DFT results

We ran BLYP on WSi₂O₆(001) surface (C2/c, #15) (4.8 Å slab) and found that its E_vac − EF is 5.04 eV.

We ran PET-OMat-S (machine-learned potential) on Al₃Cu₃Ir₂Co (Fmm2, #42) and found that its bulk modulus K is 170 GPa.

We ran DFT-LDA on Ga₄Pd₃PtBa₂ (C222, #21) and found that its density of electronic states g(E) within roughly 0.4 eV on either side of the Fermi level is 0.523 states/eV per atom.

We ran HSE06 hybrid DFT on the (11-20) surface of Cd2Zn3S2Se3 (R3m) (8.0 Å film) and found that its E_vac − E_CBM is 3.71 eV.